First-principles data

| formula | case | functional | remark | result |
|---|---|---|---|---|
| a-SiO₂ surface, OH coverage 4.1 nm⁻² | reaction O-H* + O-SiH(NMe2)2* → (O)2SiH(NMe2)* + HNMe2 (later ligand exchange; following O-H* + SiH(NMe2)3 → O-SiH(NMe2)2* + HNMe2; the grafted Si is bonded to one O of the surface), 1.45 nm² cell | rev-vdW-DF2//r2SCAN+rVV10 | not checked against measurements; one patch of a glass that a learned potential made | ΔE to the non-interacting products (reaction energy) 0.31 eV; surface reaction energy excluding product desorption -0.06 eV; desorption energy of the gaseous product 0.37 eV |
| gas-phase dissociative electron attachment e⁻ + AlBr3(NHMe2) → AlBr2(NHMe2) + Br⁻ | - | PBE0-D3(BJ)//ωB97X-D3(BJ) | not checked against measurements | thermodynamic threshold (T = 0 K) 1.25 eV |
| gas-phase reaction PtCl₂(CO)₂ + CH₃OH → Pt(CH₃O)Cl(CO)₂ + HCl | - | ωB97X-D3(BJ) | - | ΔrS(298 K, 1 bar) -21.1 J/(mol K); vibrational zero-point term in ΔrH -9.3 kJ/mol |
| Co at the Cu(111)/3C-SiC(111) coincidence interface with Si-terminated SiC | one solute atom per 0.72 nm², matched at 13:9 surface cells, rotated by 13.9°, SiC strained by -1.4% and -1.4% | r²SCAN | not checked against measurements; an idealized interface, with no sites tried inside the SiC; the conductor would break within itself first; includes a transfer of charge that parted faces wouldn't have | solute free-surface segregation energy, SiC fracture surface vs bulk Cu substitutional site (negative if favourable) -0.02 eV |
| amorphous multicomponent oxide with In, Ga and Zn cations in a mole ratio of 1:2:1 | Ga atom (neighbours O at 1.86, 1.87 and 1.94 Å; H at 2.19 Å; nearest metal Zn at 2.72 Å; 1.88 Å from the defect) with the most spin in its sphere at an O vacancy holding one H (charge 0; as H on metal; the missing O was bonded to 2 In and 1 Ga; nearest metals Zn at 1.7 Å, Ga at 1.9 Å, In at 2.4 Å, In at 2.5 Å and In at 3.8 Å) | HSE06 on r2SCAN geometries | not checked against measurements; a learned potential made the glass; it may ionize in a larger cell; this method's Ga and In couplings were 30 to 70% too small in two measured radicals; the isotropic part lacks core polarization; this form is never the stable one in HSE06 | isotropic ⁶⁹Ga hyperfine interaction A_iso 2580 MHz; ⁶⁹Ga principal hyperfine coupling (smallest in magnitude) 2522 MHz; ⁶⁹Ga hyperfine coupling Ayy (intermediate-magnitude principal value) 2522 MHz; principal value of A(⁶⁹Ga) with the largest magnitude 2695 MHz |
| amorphous InGaZnO4 of low density (5.24 g/cm³) | O atom (bonded to 1 In and 2 Zn; to 1 In, 1 Ga and 2 Zn without the defect; 3.12 Å from the defect) at an O vacancy (charge 0; the missing O was bonded to 1 In, 2 Ga and 1 Zn; nearest metals Zn at 1.7 Å, Ga at 1.8 Å, Ga at 1.9 Å, In at 2.5 Å and Zn at 3.7 Å) | HSE06 on r2SCAN geometries | such values missed their lab check; a learned potential made the glass | ¹⁷O QCC (C_Q) 5.13 MHz |
| gas-phase formation of the bare Mg⁺ ion via e⁻ + Mg(NH₂) → Mg⁺ + NH₂ + 2e⁻ | - | ωB97M-V//ωB97X-D3(BJ) | not checked against measurements | thermodynamic threshold (T = 0 K) 9.42 eV |
| amorphous HfO₂ with 6.7×10¹⁴ OH/cm² | inhibitor layer of ethanethiol (bound by EtSH + OH* → C2H5S* + H2O), 1.19 nm² cell | ωB97M-V//r2SCAN+rVV10 | r2SCAN+rVV10 missed its lab check on layers' densities and losses; one patch of a glass that a learned potential made | differential reaction energy per molecule between coverages of 0 and 0.8 nm⁻² 0.03 eV; differential reaction energy per molecule between coverages of 0.8 and 1.7 nm⁻² -0.01 eV; differential reaction energy per molecule between coverages of 1.7 and 2.5 nm⁻² -0.16 eV; differential reaction energy per molecule between coverages of 2.5 and 3.3 nm⁻² 0.21 eV; differential reaction energy per molecule between coverages of 3.3 and 4.2 nm⁻² 0.45 eV |